MnHg2Ga2 (Fmmm, No. 69), lattice parameters set to MnHg2Sn2 values by GGA-PBEsol => net spin moment 0.27 μB/atom
Ge11Si (Cm, No. 8) by PET-OMAD-S (machine-learned potential) => θD from the mean sound velocity 329.9 K